Simulation summary

ωB97M-V//r2SCAN+rVV10 predicts that the reaction O-H* + butanal → O-(butanal·H)* on amorphous TiO2 with 4.1 OH per nm² (1.46 nm² cell) (remark: r2SCAN+rVV10 missed its lab check on barriers; one patch of a glass that a learned potential made) has an activation barrier (from the adsorbed state) of 0.82 eV and a transition-state energy (relative to the separated reactants) of -0.43 eV.

r2SCAN+rVV10 predicts that TaBr5 adsorbed on hydroxylated α-Al2O3(0001), with 15.3 bridging OH per nm² (coverage 0.73 per nm², reacted: TaOHBr5 (with OH from the surface, unbound)) (remark: not checked against measurements; other products may be lower) has a reactive adsorption energy from the gas (negative if exothermic) of -1.33 eV.

a collision-limit estimate on r2SCAN-D4//PBE0-D3(BJ) predicts that the gas-phase reaction [Mg(OEt)2]2 → 2 Mg(OEt)2 (remark: not checked against measurements) has a log10 of an upper bound on the high-pressure rate constant in s⁻¹ (200 °C) of -11.8, a log10 of an upper bound on the high-pressure rate constant in s⁻¹ (300 °C) of -6.3 and a log10 of an upper bound on the high-pressure rate constant in s⁻¹ (400 °C) of -2.4.

B2GP-PLYP-D3(BJ)//ωB97X-D3(BJ) predicts that the gas-phase dissociative electron attachment e⁻ + AlEtCl2 → AlCl2⁻ + C2H5 (remark: not checked against measurements) has a thermochemical threshold energy at 0 K of 1.03 eV.

ωB97M-V/C-PCM//B3LYP-D4 gives the aqueous reaction H2O + H6O5Si3 (SMILES O[Si]1(O)O[SiH2]O[SiH2]O1) → Si(OH)3(OSiH2OSiH2OH) (undissociated molecules at 1 mol/L in pure water, no explicit solvent) (remark: checked against only a few measurements) a Gibbs energy of reaction at 25 °C of 12.3 kJ/mol.

rev-vdW-DF2//r2SCAN+rVV10 gives the reaction PH3(g) → PH2* + H* (dissociative adsorption) at facing atoms of two dimer rows (bare Si and bare Si) on 2×1 reconstruction of the clean Si(001) surface (2.36 nm² cell) (remark: not checked against measurements) an adsorption energy before reaction (negative if bound) of -1.14 eV.

B3LYP-D4/C-PCM gives the second intermediate in the aqueous cleavage of the Si-Si bond of SiH2(OH)-SiH2PH2 (a cluster model of phosphorus-doped silicon) by OH⁻ (3 further explicit waters, etchant at 1 mol/L, associative path; at this point: with the bond broken and a new group on the center) a Si-Si distance (bond to the leaving group) of 4.119 Å.

r2SCAN+rVV10//rev-vdW-DF2 predicts that the reaction Ru(C2H5)Cp(CO)2* → Ru(C2H5)(CO)2* + (Cp)* on Ru(0001) (remark: the same calculation in rev-vdW-DF2 missed its lab check; DFT didn't follow the whole path) has an activation barrier from the adsorbed reactant of 0.60 eV and an energy of the transition state relative to the gas-phase reactant of -2.71 eV.

r²SCAN predicts that Mg at the Rh/SiO$_2$ coincidence phase boundary, (111) plane of Rh against the O-terminated (0001) plane of α-quartz SiO$_2$ (most stable site, one solute atom per 0.81 nm², matched at 13:4 surface cells, rotated by 13.9°, SiO2 strained by -1.5% and -1.5%) (remark: an idealized interface, with no sites tried inside the SiO2; a lower, rearranged form isn't counted) has a shortest Mg-O distance from the solute of 1.91 Å, a shortest Mg-Si distance from the solute of 2.57 Å, a Bader charge of the Mg solute of 1.74 e and a Voronoi volume of the Mg solute of 12.5 Å³.

r2SCAN+rVV10 gives a slab model of the tetragonal Hf$_{0.5}$Zr$_{0.5}$O$_2$ (101) surface (P42/nmc, free-standing, 8 cation layers) (indexed on a 3.6 × 3.6 × 5.2 Å cell, Hf and Zr in alternate planes, with 4 H2O taken up on each face per 45 Å² cell) (remark: not checked against measurements; sensitive to the arrangement of H; the k-mesh can miss a band edge) an ionisation energy (mean of both faces) of 5.82 eV, an electron affinity (mean of both faces) of 1.06 eV and a theoretical band gap (counting any surface states) of 4.77 eV.

r2SCAN on HSE06 geometries predicts that Ni replacing Hf ($\mathrm{Ni_{Hf}}$) in monoclinic HfO$_2$ (charge +1, spin 1/2, about C1 symmetry, nucleus: Ni with 6 O at 1.84 to 2.06 Å, part of the defect, 1.95 Å from the atom with the most spin) (remark: transition-metal guests' couplings missed their lab check; a lower, rearranged state exists; the ground state is unsure; the orbital term is left out, and may be large) has an axial ⁶¹Ni hyperfine coupling b (A∥ = a + 2b) of -1.46 MHz.

r2SCAN+rVV10 gives bis(cyclopentadienyl)ruthenium adsorbed on a full inhibitor layer of aniline (bound by aniline → C6H6N* + ½ H2; 5.4 per nm²), less one molecule per cell, on bare (111) face of copper (1.48 nm² cell) (remark: not checked against measurements) a molecular adsorption energy (negative if bound) of -0.60 eV.

r²SCAN predicts that H at an interstitial site ($\mathrm{H_{i}}$) in V$_2$AlC (space group P6$_3$/mmc, No. 194) (most stable site, H next to 3 V and 3 Al and 1 C) has a vibrational energy ħω of H in the fixed host (lowest of three modes) of 101 meV, a vibrational energy ħω of H in the fixed host (middle of three modes) of 101 meV and a vibrational energy ħω of H in the fixed host (highest of three modes) of 144 meV.

ωB97M-V//ωB97X-D3(BJ) predicts that gaseous MoCl2(NH2)⁻ (quintet, anion of: amidodichloromolybdenum) has an electronic energy of the triplet relative to the quintet of 0.41 eV.

transition-state theory on optB88-vdW//r2SCAN+rVV10 gives the reaction O-H* + Hf(NMe2)4 → O-Hf(NMe2)3* + HNMe2 (Hf(NMe2)4 = tetrakis(dimethylamido)hafnium) at a full inhibitor layer of ethanol (bound by EtOH + OH* → C2H5O* + H2O; 3.4 per nm²) on native oxide of molybdenum, modeled as amorphous MoO$_3$ with 4.1 OH per nm² (1.46 nm² cell, gas at 10 Pa) (remark: not checked against measurements; a structure isn't fully relaxed; from a constrained structure, not a true saddle; its electronic state is in doubt; may be too low, as electrons probably enter the slab's coarsely sampled conduction band; one patch of a glass that a learned potential made; with estimated vibrations) a log10 of the net rate per site in s⁻¹, ignoring competing reactions (150 °C) of 4.1, a log10 of the net rate per site in s⁻¹, ignoring competing reactions (250 °C) of 4.1 and a log10 of the net rate per site in s⁻¹, ignoring competing reactions (350 °C) of 4.0.

GGA-PBEsol gives the (011) twin boundary in monoclinic ZrO2 (remark: from thin grains and few k-points, so it can be tenths of an eV off; the two grains' band edges are offset, which narrows the gap; may depend on the cell's size) a highest occupied level relative to the bulk valence band maximum of 0.05 eV and a lowest empty level relative to the bulk conduction band minimum of 0.24 eV.

ωB97X-D3(BJ) predicts that the gas-phase ligand exchange Ru(C2H5)Cp(CO)2 + AlH(CH3)2 → RuHCp(CO)2 + Al(C2H5)(CH3)2 has a Ru-H distance (new bond in the first product) of 1.58 Å, a Ru-H Mayer bond order (new bond in the first product) of 0.82, a Hirshfeld charge on the Ru in the first product of 0.26 e, a Al-C distance (new bond in the second product) of 1.96 Å, a Al-C Mayer bond order (new bond in the second product) of 1.01 and a Hirshfeld charge on the Al in the second product of 0.58 e.

LC-ωPBE-D3(BJ)/SMD//B3LYP-D4 with no outer waters and a literature proton hydration energy predicts that the reaction [SnCl(H$_2$O)$_3$]⁺(aq) ⇌ [SnCl(OH)(H$_2$O)$_2$](aq) + H⁺(aq) (remark: the same calculation in ωB97M-V/SMD missed its lab check; the method's mean absolute error on like measurements is 4.1 log units) has a pKa at 25 °C of 3.8.

transition-state theory on rev-vdW-DF2//r2SCAN+rVV10 predicts that the reaction [C6H6N]* + Ru(tmm)(CO)3 → [C6H6N]Ru(tmm)(CO)2* + CO (Ru(tmm)(CO)3 = tricarbonyl(trimethylenemethane)ruthenium) at a full inhibitor layer of aniline (bound by aniline → C6H6N* + H*; 1.4 per nm²) on dried non-crystalline SiO$_2$ featuring exposed, strained Si sites and free OH groups at an areal density of 1.4 nm⁻² (1.45 nm² cell, gas at 10 Pa) (remark: not checked against measurements; an unconfirmed saddle; one patch of a glass that a learned potential made; the slab has a lower form; with estimated vibrations) has a log10 of the net rate per site in s⁻¹, ignoring competing reactions (150 °C) of -16.7, a log10 of the net rate per site in s⁻¹, ignoring competing reactions (250 °C) of -13.8 and a log10 of the net rate per site in s⁻¹, ignoring competing reactions (350 °C) of -11.7.

optB88-vdW//rev-vdW-DF2 predicts that the reaction CH3NH* → CH2NH* + H* on Mo(110) (remark: the same calculation in rev-vdW-DF2 missed its lab check) has an activation barrier from the adsorbed reactant of 0.73 eV.

r2SCAN-D4//PBE0-D3(BJ) predicts that the gas-phase reaction Ir(C5Me5)(cod) + NH3 → Ir(NH2)(cod) + C5Me5H (cod: 1,5-cyclooctadiene) (remark: not checked against measurements; a species has a lower, rearranged form) has a reaction enthalpy at 298 K of 221.4 kJ/mol.

LC-ωPBE-D3(BJ)/SMD//B3LYP-D4 with no outer waters predicts that the reaction [TiO(H$_2$O)$_5$]²⁺ + C$_3$H$_4$O$_4$ ⇌ [TiO(C$_3$H$_4$O$_4$)(H$_2$O)$_4$]²⁺ + H$_2$O in aqueous solution (ligand, in any protonation state: malonate) (remark: not checked against measurements, and ωB97M-V/SMD's mean absolute error on binding constants is 8.1 log units) has a log10 of the equilibrium constant at 25 °C of -2.2.

HSE gives the (311) twin boundary in rutile SnO2 (remark: not checked against measurements; the cut leaves faces that lie above the crystal's plain ones) a work of separation of 2.36 J/m².

ωB97X-D3(BJ) predicts that gaseous Fe(PF3)3⁻ (quartet, anion of: tris(trifluorophosphine)iron) (remark: a ground state's spin is unsure) has a Fe-P distance (center to ligand) of 2.074 Å and a P-Fe-P angle of 98 degrees.

PBE0-D3(BJ)//ωB97X-D3(BJ) predicts that gaseous CH2(SiCl3)2 (name: bis(trichlorosilyl)methane) (remark: this method's mean absolute error is over its lab check's limit) has an adiabatic electron affinity of 0.77 eV.

ωB97X-D3(BJ) predicts that the gas-phase ligand exchange Nb(N(CH3)2)5 + AlH3 → NbH(N(CH3)2)4 + AlH2(N(CH3)2) has a Nb-N distance (reacting bond in the first reactant) of 2.03 Å, a Nb-N Mayer bond order (reacting bond in the first reactant) of 0.93, a Hirshfeld charge on the Nb in the first reactant of 0.85 e, a Al-H distance (reacting bond in the second reactant) of 1.59 Å, a Al-H Mayer bond order (reacting bond in the second reactant) of 0.95 and a Hirshfeld charge on the Al in the second reactant of 0.49 e.

B2GP-PLYP-D3(BJ)//ωB97X-D3(BJ) gives the gas-phase dissociative ionization e⁻ + c-Si5H10 → H9Si5⁺ (SMILES [SiH]1[SiH2][SiH2][SiH2][SiH2]1) + H + 2 e⁻ (parent molecule: cyclopentasilane) (remark: not checked against measurements) a thermochemical threshold energy at 0 K of 10.26 eV.

HSE predicts that W5Si3 (space group I4/mcm) (r2SCAN structure) has a ballistic conductance per area (across the (001) plane) of 0.397 ×10¹⁵ S/m², a ballistic conductance per area (across the (100) plane) of 0.463 ×10¹⁵ S/m², a ballistic conductance per area (across the (110) plane) of 0.442 ×10¹⁵ S/m², a ballistic conductance per area (across the (101) plane) of 0.427 ×10¹⁵ S/m² and a ballistic conductance per area (across the (111) plane) of 0.435 ×10¹⁵ S/m².

r²SCAN predicts that an O atom (bonded to 2 In and 1 Ga; 2.91 Å from the defect) at an O vacancy (charge +2; the missing O was bonded to 1 In, 1 Ga and 2 Zn; nearest metals Zn at 2.4 Å, In at 2.4 Å, Zn at 2.6 Å, Ga at 2.8 Å and Ga at 3.6 Å) in amorphous In-Ga-Zn-O (In:Ga:Zn = 1:1:2) (remark: such values missed their lab check; a learned potential made the glass; includes a lasting rearrangement of the glass) has a quadrupole coupling C_Q of ¹⁷O of -5.09 MHz and a field-gradient asymmetry η of 0.78.

r2SCAN with HSE06 band edges gives Na replacing Ti ($\mathrm{Na_{Ti}}$) in tetragonal PbTiO$_3$ (remark: the host's gap is unsure; the carriers probably lie mostly on the host's atoms) a transition level above valence band (-1/-3) of 0.38 eV and a transition level below conduction band (-1/-3) of 2.68 eV.

r2SCAN+rVV10//rev-vdW-DF2 gives the reaction PO* → O* + P* on Si-terminated NiSi2(111) (remark: the same calculation in rev-vdW-DF2 missed its lab check) an activation barrier from the adsorbed reactant of 0.92 eV.

LDA gives a 4-layer-thick MoSe$_2$ film with an AbA–CaC–AcA–CaC stacking pattern (sites lettered from the bottom, anions in capitals) (remark: not checked against measurements) a lattice constant (fixed at the lone layer's) of 3.244 Å, an electrostatic potential step (vacuum above minus below) of 68.7 mV and an out-of-plane 2D polarization (positive upward) of 0.608 pC/m.